Calculated properties

interstitial H near the HfO₂/Si(001) interface, 0.2 Å into the Si from interface 1, the upper (001) face of Si against HfO2, bonded to 1 O at charge +1, bonded to 2 Hf at charge -1 by TASK (remark: one site in one model; shallow levels aren't counted; its depth differs with its charge) -> Fermi-level-independent charge state within the band gap of Si 1 e
interstitial H near the Si₃N₄/Si(111) interface, distance to interface 2 = 3.1 Å, in a-Si₃N₄, CN(Si) = 2 at q = +1, CN(Si) = 1 at q = -1 by r2SCAN meta-GGA (remark: one site in one model; shallow levels aren't counted; includes a wider rearrangement of the stack) -> Fermi-level-independent charge state within the band gap of Si 1 e
O vacancy near the interface in Al₂O₃/SiO₂/Si(001), lower Si(001)/a-SiO₂ interface (interface 4), 0.0 Å into the a-SiO₂, site bonded to 2 Si by TASK (remark: one site in one model; shallow levels aren't counted) -> Fermi-level-independent charge state within the band gap of Si 0.00 e
Si on Hf's site near the interface of Hf0.5Zr0.5O2/SiO2 on Si(001), amorphous Hf₀.₅Zr₀.₅O₂ side of the first SiO₂/Hf₀.₅Zr₀.₅O₂ boundary, interface 2, depth 0.9 Å, site coordinated to 6 O by TASK (remark: one site in one model; shallow levels aren't counted) -> Fermi-level-independent charge state within the band gap of Si 0.00 e
O interstitial near the interfaces of ZrO₂ on SiO₂ on Si(001), d = 0.9 Å into a-SiO₂ from interface #1, Si(001) (upper face)/SiO₂, CN = 2 (to Si) for q = +1, CN = 2 (to Si) for q = -2 by r2SCAN meta-GGA (remark: one site in one model; shallow levels aren't counted; the defect moves or rebonds away from this site; its depth differs with its charge) -> Fermi-level-independent charge state within the band gap of Si -2 e
O interstitial near the interfaces of HfO₂ on SiO₂ on Si(110), d = 0.0 Å into a-SiO₂ from interface #1, Si(110) (upper face)/SiO₂, CN = 2 (to Si) for q = +2, CN = 2 (to Si) for q = 0 by HISS (remark: one site in one model; shallow levels aren't counted) -> Fermi-level-independent charge state within the band gap of Si 0.00 e
Si-site In complexed with H in the vicinity of the Si(001)–Si₄O₅N₂ interface, at a depth of 3.4 Å in the Si from interface 1 by HSE06 hybrid DFT (remark: one site in one model; shallow levels aren't counted) -> Fermi-level-independent charge state within the band gap of Si 0.00 e
Si-site B complexed with H in the vicinity of the Si(001)–SiO₂ interface, at a depth of 7.8 Å in the Si from interface 1 by r2SCAN meta-GGA (remark: one site in one model; shallow levels aren't counted) -> Fermi-level-independent charge state within the band gap of Si 0.00 e